Relaxed structures from a DFT study of these cases:
- a Si vacancy with added H near the interface of SiO2 on Si0.75Ge0.25(001) strained to Si
- a Si vacancy near the interface of SiO2 on Si0.75Ge0.25(001) strained to Si

They can include metastable forms and reference structures, such as a clean host or a free molecule. Learned potentials proposed many of the starting structures, and made any amorphous part.

A periodic cell (Ge20H7O69Si112, charge +3), relaxed in r2SCAN:
208
Lattice="10.8886 0 0 0 10.8886 0 0.5327 0.1803 30.2467" pbc="T T T"
O 2.833 8.207 0.168
O 8.357 2.713 0.27
Si 4.437 4.116 0.606
Si 1.675 7.108 0.572
Si 3.963 9.328 0.606
Si 1.302 1.268 0.669
Si 7.276 1.566 0.741
Si 7.478 7.365 0.742
Si 9.162 9.102 0.72
Si 9.481 3.783 0.828
Si 2.848 5.421 1.847
Si 5.612 8.203 1.934
Si 2.853 0.05 1.967
Si 8.352 5.528 1.982
Si 0.114 8.217 1.977
Si 5.706 2.774 2.06
Si 8.326 10.85 2.098
Si 0.098 2.606 2.169
Si 4.231 6.786 3.24
Si 4.242 1.409 3.317
Si 1.538 4.076 3.304
Si 1.503 9.564 3.328
Si 7.025 4.155 3.388
Si 9.728 6.816 3.383
Si 6.881 9.554 3.393
Si 9.647 1.292 3.495
Si 2.907 2.77 4.727
Si 2.905 8.18 4.669
Si 8.316 8.198 4.733
Ge 5.543 0.031 4.793
Si 8.346 2.765 4.794
Ge 0.189 5.42 4.765
Ge 5.565 5.469 4.754
Ge 0.154 10.832 4.849
Ge 1.59 6.83 6.138
Si 4.191 9.513 6.139
Ge 1.542 1.41 6.151
Ge 6.97 1.407 6.171
Si 4.231 4.093 6.154
Si 9.701 4.082 6.169
Ge 6.952 6.862 6.163
Si 9.648 9.484 6.187
Si 8.345 5.459 7.525
Si 0.158 8.15 7.537
Si 2.877 10.883 7.541
Si 0.161 2.759 7.58
Si 5.595 2.772 7.557
Si 2.933 5.459 7.588
Si 5.544 8.209 7.582
Si 8.329 10.887 7.568
Si 4.221 1.398 8.855
Si 9.674 1.391 8.907
Si 1.556 4.101 8.917
Si 6.999 4.113 8.884
Si 9.693 6.804 8.89
Si 1.521 9.503 8.877
Si 6.953 9.534 8.913
Si 4.234 6.842 9.008
Si 2.942 2.765 10.279
Si 8.329 2.775 10.284
Ge 11.034 5.431 10.322
Si 8.349 8.169 10.256
Ge 5.547 10.922 10.27
Ge 11.054 10.875 10.262
Ge 5.699 5.46 10.366
Si 2.791 8.191 10.375
Ge 1.623 1.333 11.628
Si 9.612 9.567 11.615
Ge 6.866 1.512 11.654
Si 9.734 4.014 11.711
Si 4.251 4.13 11.695
Si 4.223 9.532 11.665
Ge 7.207 6.778 11.829
Ge 1.358 6.857 11.857
Si 8.215 10.938 12.888
Si 0.237 2.639 13.004
Si 5.645 8.196 12.964
Si 2.912 5.461 13.083
Si 2.934 10.891 13.104
Si 5.566 2.851 13.18
Si 8.684 5.371 13.322
Si 10.68 8.262 13.253
Si 9.632 1.29 14.218
Si 1.451 9.5 14.298
Si 6.97 9.554 14.295
Si 1.596 4 14.354
Si 4.303 6.912 14.357
Si 4.247 1.399 14.53
Si 7.086 4.131 14.54
Si 8.84 8.329 15.072
Ge 10.885 5.374 15.439
H 8.45 6.945 15.448
Si 2.806 8.177 15.649
Si 10.962 10.818 15.594
Si 8.417 2.596 15.733
Ge 5.85 5.788 15.82
Si 3.061 2.946 15.924
Ge 5.635 10.849 15.858
O 1.067 1.033 16.267
Si 10.095 3.688 16.919
Si 1.692 6.557 16.915
Si 3.944 9.632 17.049
Si 9.441 9.702 16.974
Si 7.293 1.104 17.126
Si 4.198 4.624 17.075
O 2.379 2.667 17.444
O 2.911 5.577 17.449
Si 0.836 2.108 17.465
O 8.312 10.762 17.534
Ge 6.765 7.068 17.692
H 3.034 10.629 17.678
H 9.63 4.17 18.225
O 4.994 4.009 18.348
O 0.977 7.103 18.26
O 9.864 8.827 18.276
O 6.748 1.968 18.398
O 11.177 1.29 18.741
Si 5.246 8.656 18.675
Si 6.267 3.344 19.114
Si 10.568 7.601 19.079
O 7.512 4.399 19.179
O 9.528 6.351 19.161
Si 7.996 5.924 19.486
O 5.869 9.918 19.494
O 4.696 7.555 19.758
Si 10.889 1.252 20.342
O 11.033 8.139 20.52
O 5.781 3.028 20.594
O 9.297 1.175 20.693
O 0.629 2.61 20.91
O 0.671 10.764 20.887
O 7.8 6.257 21.05
Si 5.606 10.414 21.035
O 4.569 0.751 21.11
O 3.211 2.967 21.252
Si 4.544 7.64 21.398
Si 4.651 2.32 21.51
Si 10.91 9.415 21.522
O 7.016 10.914 21.603
O 1.555 4.966 21.659
O 3.022 7.248 21.737
Si 8.588 0.239 21.832
Si 1.738 3.346 21.821
O 4.954 9.152 21.818
O 9.327 9.685 21.772
O 5.518 6.605 22.142
Si 7.003 6.064 22.462
Si 2.313 6.057 22.583
O 6.983 4.503 22.885
O 0.765 9.11 22.91
O 5.17 2.522 23.024
O 8.784 0.918 23.276
O 1.48 2.81 23.317
O 3.473 5.23 23.352
O 1.339 6.689 23.696
O 7.64 6.948 23.651
Si 6.195 3.462 23.858
H 1.943 3.205 24.063
Si 0.638 8.074 24.143
O 9.985 7.765 24.434
Si 8.117 1.172 24.722
O 7.206 2.509 24.672
O 5.348 4.344 24.919
Si 3.928 5.105 24.889
Si 8.58 7.21 24.946
O 7.223 10.76 25.137
O 1.32 8.688 25.457
O 2.756 4.195 25.551
O 4.061 6.566 25.552
O 8.77 5.799 25.736
O 9.331 1.428 25.76
O 7.962 8.329 25.949
O 5.442 8.833 25.956
H 2.832 10.627 26.065
Si 6.899 9.536 26.152
O 0.759 2.695 26.404
Si 4.53 7.67 26.638
Si 2.133 9.463 26.616
Si 2.039 3.568 26.849
Si 10.155 2.24 26.876
O 9.354 3.61 27.243
Si 8.976 5.191 27.217
O 3.218 8.406 27.244
O 3.115 2.621 27.596
O 5.282 4.175 27.66
O 6.946 10.186 27.65
O 1.646 4.796 27.821
O 5.372 6.859 27.781
O 1.097 9.974 27.763
O 10.179 6.037 27.942
O 5.396 1.469 27.967
O 7.601 5.392 28.041
O 10.349 1.21 28.128
Si 4.575 2.832 28.241
Si 6.02 5.473 28.311
Si 6.175 0.249 28.695
Si 0.593 5.55 28.77
Si 11.032 10.778 28.778
O 9.926 9.75 29.403
O 1.389 6.76 29.506
O 5.119 10.222 29.53
H 7.733 7.297 29.558
O 7.239 0.942 29.703
O 4.439 3.117 29.845
H 2.357 2.396 29.932
O 10.954 4.486 29.868
O 5.791 5.381 29.935
O 0.966 0.325 30.112

A periodic cell (Ge20H7O69Si112, charge -1), relaxed in r2SCAN:
208
Lattice="10.8886 0 0 0 10.8886 0 0.5327 0.1803 30.2467" pbc="T T T"
O 2.827 8.223 0.142
O 8.339 2.733 0.249
Si 1.67 7.131 0.599
Si 3.948 9.345 0.622
Si 1.295 1.316 0.721
Si 4.431 4.133 0.657
Si 9.161 9.129 0.746
Si 7.266 1.592 0.777
Si 9.45 3.804 0.844
Si 7.47 7.402 0.757
Si 2.825 5.436 1.84
Si 5.593 8.226 1.932
Si 2.838 0.061 1.968
Si 8.332 5.548 1.97
Si 0.112 8.227 1.969
Si 5.703 2.79 2.072
Si 8.307 10.871 2.096
Si 0.055 2.633 2.185
Si 4.228 1.419 3.324
Si 1.516 4.093 3.314
Si 4.218 6.796 3.253
Si 1.484 9.575 3.346
Si 7.017 4.174 3.408
Si 9.718 6.824 3.372
Si 6.863 9.571 3.4
Si 9.626 1.295 3.524
Si 2.887 2.777 4.701
Ge 5.543 5.468 4.745
Si 2.881 8.186 4.65
Si 8.309 8.204 4.695
Ge 5.519 0.036 4.785
Si 8.323 2.771 4.784
Ge 0.154 5.426 4.757
Ge 0.134 10.835 4.845
Ge 1.534 1.413 6.14
Ge 1.548 6.845 6.128
Ge 6.964 6.861 6.134
Si 4.166 9.512 6.133
Ge 6.938 1.421 6.174
Si 4.199 4.091 6.15
Si 9.679 4.071 6.176
Si 9.613 9.482 6.186
Si 5.553 2.768 7.544
Si 8.32 5.448 7.506
Si 2.878 5.452 7.539
Si 5.558 8.207 7.515
Si 11.003 8.152 7.526
Si 2.85 10.884 7.518
Si 8.293 10.889 7.541
Si 0.141 2.732 7.55
Si 4.186 1.389 8.862
Si 9.65 1.367 8.896
Si 1.516 4.077 8.894
Si 6.961 4.105 8.873
Si 4.227 6.838 8.89
Si 9.662 6.787 8.892
Si 1.477 9.521 8.863
Si 6.914 9.543 8.9
Si 8.322 2.769 10.243
Si 2.852 8.2 10.229
Si 8.292 8.16 10.22
Si 2.879 2.738 10.266
Ge 11.014 5.394 10.294
Ge 5.597 5.456 10.281
Ge 10.984 10.841 10.284
Ge 5.51 10.92 10.274
Ge 6.912 1.46 11.64
Ge 1.518 1.354 11.66
Si 4.234 4.077 11.663
Si 9.637 4.051 11.716
Ge 1.532 6.824 11.655
Ge 7.005 6.819 11.719
Si 9.61 9.439 11.652
Si 4.122 9.562 11.664
Si 8.223 10.861 12.909
Si 11.02 2.673 13.046
Si 2.937 5.449 13.03
Si 10.905 8.022 13.032
Si 5.53 8.239 12.957
Si 5.575 2.814 13.12
Si 8.417 5.475 13.144
Si 2.795 10.874 13.137
Si 9.584 1.229 14.28
Si 1.55 4.067 14.325
Si 6.784 9.659 14.313
Si 4.193 1.426 14.446
Si 4.285 6.894 14.375
Si 1.329 9.409 14.356
Si 6.996 4.17 14.499
Si 9.548 6.92 14.62
H 7.705 8.757 15.064
Si 8.322 2.6 15.691
Ge 11.052 5.378 15.719
Si 2.765 8.122 15.685
Si 10.527 10.425 15.652
Si 3.012 2.947 15.779
Ge 5.881 5.867 15.883
Ge 5.49 10.938 15.88
O 0.41 0.346 16.86
Si 10.068 3.554 16.896
Si 4.221 4.598 17.013
O 2.217 2.227 17.051
Si 1.771 6.496 17.069
Si 8.899 9.301 17.147
Si 3.918 9.572 17.079
Si 7.235 1.103 17.155
Si 0.681 1.837 17.428
Ge 7.152 7.464 17.521
O 2.994 5.529 17.607
O 8.176 10.727 17.641
H 2.98 10.484 17.791
O 4.961 3.868 18.271
H 9.63 3.939 18.254
O 1.085 7.16 18.396
O 9.873 8.826 18.402
O 6.825 1.995 18.473
Si 5.351 8.597 18.62
O 0.519 1.662 19.02
Si 6.281 3.401 19.07
O 7.443 4.541 19.086
Si 10.612 7.583 19.144
O 9.624 6.289 19.225
Si 8.002 6.061 19.358
O 5.852 9.924 19.479
O 4.758 7.552 19.763
Si 10.922 1.308 20.49
O 5.784 3.15 20.58
O 11.043 8.102 20.621
O 9.303 1.168 20.707
O 0.664 10.754 20.915
O 7.762 6.346 20.964
Si 5.591 10.437 20.989
O 4.615 0.825 21.088
O 3.196 2.98 21.272
O 0.547 2.533 21.386
Si 4.558 7.677 21.367
Si 4.679 2.393 21.477
Si 10.906 9.412 21.552
O 7.007 10.894 21.608
O 3.042 7.229 21.723
Si 8.576 0.229 21.822
O 1.55 4.935 21.826
O 4.885 9.213 21.799
O 9.321 9.678 21.812
Si 1.79 3.322 22.015
O 5.541 6.71 22.206
Si 7.042 6.151 22.396
Si 2.356 6.081 22.629
O 7.022 4.593 22.863
O 5.201 2.611 23.001
O 0.759 9.158 22.961
O 8.776 0.918 23.268
O 3.535 5.28 23.402
O 1.779 2.812 23.543
O 7.739 7.007 23.592
Si 6.241 3.542 23.822
O 1.421 6.753 23.757
H 2.268 3.286 24.221
Si 0.687 8.122 24.189
O 10.054 7.77 24.529
O 7.251 2.575 24.63
Si 8.134 1.223 24.707
O 5.42 4.403 24.928
Si 4.001 5.163 24.931
Si 8.602 7.25 24.937
O 7.22 10.838 25.168
O 1.382 8.765 25.482
O 2.839 4.26 25.626
O 4.116 6.624 25.586
O 9.369 1.481 25.722
O 8.725 5.841 25.745
O 7.969 8.392 25.91
O 5.457 8.892 25.994
Si 6.915 9.596 26.171
H 2.891 10.679 26.152
O 0.784 2.755 26.42
Si 4.566 7.718 26.688
Si 2.171 9.514 26.673
Si 10.176 2.279 26.866
Si 2.066 3.615 26.89
O 9.354 3.64 27.21
Si 8.974 5.22 27.219
O 3.245 8.439 27.288
O 3.126 2.643 27.624
O 5.282 4.207 27.673
O 6.97 10.225 27.67
O 5.411 6.892 27.811
O 1.107 10.012 27.788
O 1.658 4.838 27.851
O 10.192 6.059 27.915
O 5.402 1.491 27.964
O 10.35 1.229 28.095
O 7.608 5.397 28.059
Si 4.59 2.855 28.27
Si 6.03 5.491 28.354
Si 6.174 0.273 28.725
Si 0.582 5.578 28.798
Si 11.029 10.816 28.804
O 9.927 9.788 29.413
O 1.366 6.793 29.517
O 5.109 10.234 29.522
H 7.729 7.35 29.566
O 7.228 0.975 29.716
O 4.462 3.134 29.86
O 10.916 4.498 29.852
H 2.362 2.453 29.996
O 5.791 5.393 29.959
O 0.965 0.4 30.104

A periodic cell (Ge20H7O69Si112, charge +1), relaxed in r2SCAN:
208
Lattice="10.8886 0 0 0 10.8886 0 0.5327 0.1803 30.2467" pbc="T T T"
O 8.335 2.715 0.25
O 2.818 8.199 0.151
Si 4.405 4.122 0.624
Si 1.658 7.103 0.582
Si 3.941 9.321 0.619
Si 1.282 1.279 0.698
Si 7.254 1.571 0.749
Si 9.144 9.106 0.738
Si 9.453 3.784 0.831
Si 7.458 7.377 0.754
Si 2.817 5.42 1.839
Si 5.586 8.206 1.936
Si 2.83 0.041 1.963
Si 5.687 2.777 2.044
Si 8.333 5.53 1.968
Si 0.098 8.205 1.959
Si 8.295 10.854 2.087
Si 0.059 2.612 2.172
Si 4.209 6.779 3.248
Si 4.22 1.409 3.313
Si 1.511 4.075 3.312
Si 1.473 9.552 3.332
Si 7.009 4.155 3.386
Si 9.71 6.815 3.38
Si 6.856 9.556 3.4
Si 9.619 1.283 3.506
Si 2.876 8.172 4.647
Si 2.888 2.765 4.709
Ge 5.545 5.454 4.733
Si 8.301 8.201 4.715
Ge 5.514 0.03 4.784
Si 8.32 2.762 4.774
Ge 0.155 5.412 4.761
Ge 0.129 10.822 4.829
Ge 1.528 1.39 6.135
Si 4.213 4.083 6.148
Ge 1.555 6.832 6.131
Ge 6.95 6.843 6.14
Si 4.156 9.505 6.126
Ge 6.936 1.422 6.168
Si 9.675 4.059 6.175
Si 9.613 9.498 6.193
Si 2.905 5.445 7.549
Si 8.313 5.431 7.517
Si 5.541 8.202 7.52
Si 11.011 8.157 7.517
Si 2.853 10.876 7.529
Si 0.141 2.714 7.553
Si 5.564 2.767 7.56
Si 8.297 10.918 7.558
Si 4.192 1.387 8.869
Si 9.645 1.399 8.944
Si 1.55 4.043 8.869
Si 6.969 4.093 8.913
Si 4.234 6.837 8.928
Si 9.66 6.797 8.865
Si 1.477 9.515 8.871
Si 6.897 9.563 8.872
Ge 11.039 5.382 10.219
Si 8.277 8.187 10.175
Si 2.904 2.731 10.296
Si 8.328 2.8 10.349
Ge 5.626 5.453 10.331
Si 2.841 8.199 10.264
Ge 10.991 10.845 10.293
Ge 5.524 10.928 10.291
Ge 1.497 6.782 11.644
Si 9.589 9.435 11.625
Ge 1.517 1.355 11.671
Ge 6.913 1.427 11.72
Si 4.254 4.074 11.706
Si 9.688 4.182 11.747
Ge 7.046 6.876 11.729
Si 4.132 9.57 11.668
Si 10.655 7.788 12.943
Si 11.033 2.726 13.04
Si 5.532 8.239 12.982
Si 8.23 10.783 12.996
Si 2.904 5.43 13.06
Si 2.753 10.813 13.139
Si 5.634 2.859 13.185
Si 8.732 5.873 13.223
Si 9.582 1.304 14.246
Si 1.216 9.211 14.264
Si 1.507 4.09 14.394
Si 4.249 6.887 14.369
Si 6.859 9.488 14.427
Si 4.164 1.43 14.49
Si 7.182 4.322 14.484
Si 10.905 10.752 15.524
Si 8.079 7.748 15.598
Si 8.387 2.676 15.721
Si 2.738 8.125 15.68
Ge 11.011 5.386 15.845
Ge 5.804 5.785 15.844
Ge 5.525 10.906 15.894
Si 3.039 2.988 15.953
H 9.281 8.712 16.036
O 1.121 0.836 16.241
Si 10.117 3.551 17.044
Si 7.25 1.161 17.115
Si 4.236 4.621 17.093
Si 1.801 6.544 17.138
Si 3.887 9.603 17.063
Si 9.522 9.863 17.185
Si 0.856 1.924 17.427
O 2.36 2.554 17.432
Ge 6.928 7.245 17.604
O 8.278 10.816 17.576
O 3.046 5.608 17.666
H 2.973 10.524 17.793
O 5.044 3.971 18.343
O 6.814 1.99 18.448
H 9.699 3.86 18.425
O 1.098 7.221 18.444
O 9.935 8.921 18.422
Si 5.265 8.597 18.629
O 0.344 1.086 18.725
Si 6.337 3.391 19.115
O 7.566 4.459 19.141
O 9.592 6.386 19.197
Si 10.625 7.64 19.194
Si 8.009 6.009 19.412
O 5.837 9.909 19.442
O 4.683 7.569 19.77
Si 10.953 1.212 20.327
O 5.867 3.096 20.612
O 9.361 1.174 20.686
O 11.024 8.143 20.67
O 0.719 2.604 20.783
O 7.756 6.316 20.992
Si 5.616 10.433 20.968
O 0.724 10.769 20.985
O 4.622 0.808 21.064
O 3.277 3.025 21.21
Si 4.539 7.686 21.389
Si 4.714 2.37 21.48
O 7.049 10.908 21.514
O 1.577 4.986 21.602
Si 10.936 9.443 21.637
Si 1.782 3.366 21.735
Si 8.597 0.277 21.823
O 3.016 7.296 21.756
O 4.948 9.206 21.799
O 9.358 9.736 21.876
O 5.506 6.664 22.17
Si 7.002 6.115 22.423
Si 2.308 6.077 22.555
O 6.987 4.557 22.878
O 5.194 2.558 23.013
O 0.788 9.153 23.029
O 8.71 1.014 23.245
O 1.486 2.809 23.22
O 3.456 5.247 23.338
O 7.668 6.984 23.612
O 1.305 6.671 23.665
Si 6.197 3.519 23.852
H 1.921 3.2 23.984
Si 0.645 8.045 24.197
O 9.99 7.751 24.474
Si 8.082 1.22 24.716
O 7.19 2.571 24.699
O 5.335 4.397 24.903
Si 3.902 5.132 24.879
Si 8.56 7.225 24.943
O 7.192 10.799 25.12
O 2.738 4.203 25.529
O 4.014 6.592 25.549
O 1.337 8.581 25.535
O 9.32 1.44 25.732
O 8.709 5.815 25.743
O 7.945 8.37 25.918
O 5.428 8.841 25.931
H 2.787 10.594 26.043
Si 6.874 9.567 26.138
O 0.748 2.696 26.375
Si 4.531 7.678 26.639
Si 2.127 9.438 26.657
Si 2.022 3.575 26.834
Si 10.146 2.241 26.86
O 9.346 3.613 27.211
Si 8.957 5.192 27.218
O 3.247 8.425 27.288
O 3.099 2.63 27.576
O 5.268 4.17 27.648
O 6.916 10.208 27.633
O 5.395 6.849 27.744
O 1.617 4.801 27.797
O 1.086 9.97 27.78
O 10.166 6.038 27.923
O 5.359 1.465 27.967
O 10.337 1.199 28.095
O 7.591 5.365 28.058
Si 4.553 2.836 28.246
Si 6.007 5.462 28.318
Si 6.15 0.253 28.708
Si 0.573 5.548 28.772
Si 11.012 10.781 28.793
O 9.906 9.758 29.408
O 1.377 6.752 29.497
O 5.107 10.211 29.533
H 7.709 7.317 29.567
O 7.221 0.955 29.689
O 4.411 3.13 29.837
O 10.924 4.474 29.848
O 5.75 5.387 29.927
H 2.342 2.406 29.96
O 0.945 0.353 30.105

A periodic cell (Ge20H7O69Si112, charge +1), relaxed in r2SCAN:
208
Lattice="10.8886 0 0 0 10.8886 0 0.5327 0.1803 30.2467" pbc="T T T"
O 2.81 8.225 0.127
O 8.325 2.736 0.235
Si 4.413 4.127 0.628
Si 1.65 7.133 0.565
Si 3.935 9.346 0.589
Si 1.276 1.313 0.689
Si 7.253 1.591 0.75
Si 7.45 7.399 0.717
Si 9.141 9.123 0.706
Si 9.438 3.808 0.815
Si 2.809 5.436 1.807
Si 2.824 0.064 1.936
Si 8.31 5.551 1.938
Si 0.09 8.231 1.938
Si 5.579 8.223 1.899
Si 5.686 2.788 2.046
Si 8.3 10.867 2.064
Si 0.048 2.639 2.155
Si 4.201 6.795 3.214
Si 4.211 1.42 3.29
Si 1.502 4.098 3.281
Si 9.691 6.833 3.337
Si 1.466 9.578 3.307
Si 6.999 4.175 3.373
Si 6.852 9.567 3.361
Si 9.616 1.296 3.484
Si 2.865 8.186 4.61
Ge 5.505 0.032 4.738
Si 2.872 2.779 4.671
Si 8.308 2.77 4.745
Ge 0.131 5.433 4.707
Ge 5.524 5.469 4.71
Si 8.289 8.209 4.676
Ge 0.12 10.837 4.811
Ge 1.518 1.413 6.106
Ge 6.921 1.413 6.122
Si 4.184 4.092 6.116
Si 9.663 4.082 6.123
Ge 1.523 6.844 6.075
Ge 6.935 6.86 6.106
Si 4.155 9.514 6.083
Si 9.601 9.494 6.158
Si 5.54 2.753 7.498
Si 11.012 2.753 7.501
Si 8.299 5.441 7.468
Si 2.844 5.453 7.491
Si 5.525 8.209 7.487
Si 10.998 8.154 7.486
Si 2.85 10.883 7.473
Si 8.275 10.903 7.512
Si 4.173 1.386 8.827
Si 9.629 1.414 8.848
Si 6.946 4.082 8.824
Si 4.166 6.842 8.848
Si 9.643 6.791 8.837
Si 1.487 9.519 8.812
Si 1.502 4.077 8.859
Si 6.893 9.546 8.857
Si 2.865 2.735 10.236
Ge 5.53 5.415 10.176
Si 2.819 8.201 10.241
Si 8.278 8.159 10.167
Ge 5.497 10.918 10.246
Ge 11.009 10.892 10.168
Si 8.3 2.781 10.251
Ge 10.99 5.401 10.25
Si 9.629 9.521 11.497
Ge 1.514 1.344 11.623
Ge 6.892 1.44 11.634
Si 4.215 4.069 11.63
Ge 6.92 6.776 11.573
Si 9.643 4.082 11.707
Ge 1.472 6.804 11.659
Si 4.134 9.556 11.652
Si 5.558 8.194 12.917
Si 10.874 8.172 12.949
Si 8.251 10.823 12.856
Si 10.996 2.639 13.02
Si 2.935 5.453 13.013
Si 5.561 2.805 13.105
Si 8.277 5.473 13.078
Si 2.801 10.866 13.115
Si 9.049 7.383 14.242
Si 7.142 9.29 14.227
Si 9.579 1.198 14.266
Si 1.567 4.014 14.254
Si 4.27 1.331 14.424
Si 4.298 6.873 14.357
Si 1.332 9.431 14.362
Si 6.96 4.158 14.516
H 9.524 7.021 15.642
Si 8.31 2.57 15.67
Si 2.781 8.119 15.652
Si 10.528 10.416 15.665
Si 3.065 2.898 15.818
Ge 5.7 10.727 15.777
Ge 0.336 5.156 15.899
Ge 5.877 5.864 15.904
O 0.41 0.311 16.883
O 2.217 2.189 17.042
Si 10.013 3.463 16.976
Si 3.997 9.555 17.008
Si 4.237 4.6 17.052
Si 1.833 6.562 17.126
Si 7.255 1.073 17.158
Si 8.905 9.315 17.228
Si 0.703 1.78 17.478
O 3.019 5.55 17.631
Ge 7.145 7.454 17.572
H 3.122 10.604 17.599
O 8.244 10.759 17.701
O 4.958 3.872 18.305
H 9.592 3.873 18.326
O 6.788 1.986 18.427
O 1.095 7.199 18.415
O 9.88 8.818 18.451
Si 5.332 8.593 18.637
O 0.561 1.63 19.056
Si 6.283 3.381 19.09
O 7.452 4.519 19.071
O 9.644 6.265 19.206
Si 10.619 7.573 19.199
Si 8.024 6.027 19.387
O 5.827 9.926 19.465
O 4.717 7.546 19.744
Si 10.945 1.277 20.535
O 5.81 3.106 20.591
O 9.325 1.141 20.705
O 11.041 8.072 20.67
O 0.684 10.719 20.937
O 7.791 6.317 20.973
Si 5.59 10.423 20.997
O 4.614 0.807 21.101
O 3.214 2.976 21.258
O 0.568 2.513 21.405
Si 4.542 7.655 21.364
Si 4.685 2.374 21.498
Si 10.917 9.393 21.604
O 7.021 10.869 21.575
O 3.03 7.214 21.718
Si 8.583 0.216 21.829
O 1.556 4.916 21.834
O 4.895 9.185 21.787
O 9.332 9.666 21.834
Si 1.816 3.308 22.031
O 5.542 6.67 22.15
Si 7.038 6.128 22.404
Si 2.357 6.064 22.642
O 7.024 4.57 22.857
O 5.207 2.597 23.014
O 0.773 9.143 23.004
O 8.765 0.928 23.259
O 3.551 5.274 23.396
O 1.831 2.778 23.546
O 7.704 7.005 23.59
Si 6.245 3.532 23.838
O 1.427 6.732 23.771
H 2.3 3.257 24.236
Si 0.677 8.087 24.22
O 10.036 7.723 24.496
O 7.254 2.569 24.645
Si 8.134 1.214 24.711
O 5.426 4.404 24.932
Si 4.004 5.159 24.934
Si 8.584 7.232 24.933
O 7.221 10.823 25.149
O 1.334 8.71 25.537
O 2.838 4.253 25.613
O 4.111 6.623 25.581
O 9.375 1.459 25.716
O 8.691 5.818 25.731
O 7.973 8.384 25.905
O 5.458 8.884 25.977
H 2.864 10.649 26.096
Si 6.915 9.587 26.158
O 0.776 2.756 26.403
Si 4.568 7.717 26.681
Si 2.165 9.499 26.675
Si 10.174 2.272 26.855
Si 2.059 3.609 26.876
O 9.341 3.625 27.201
Si 8.958 5.203 27.204
O 3.255 8.442 27.29
O 3.116 2.632 27.607
O 5.267 4.206 27.664
O 6.969 10.22 27.656
O 1.657 4.832 27.84
O 5.415 6.892 27.803
O 1.134 10.024 27.808
O 5.399 1.491 27.944
O 10.181 6.05 27.884
O 10.354 1.232 28.093
O 7.604 5.381 28.062
Si 4.579 2.849 28.249
Si 6.024 5.486 28.34
Si 6.166 0.271 28.698
Si 0.571 5.579 28.766
Si 11.021 10.814 28.794
O 9.91 9.776 29.378
O 1.347 6.8 29.489
H 7.706 7.344 29.529
O 5.097 10.235 29.499
O 7.215 0.968 29.702
O 4.444 3.122 29.844
O 10.906 4.508 29.836
H 2.335 2.429 29.939
O 5.779 5.39 29.949
O 0.914 0.384 30.131
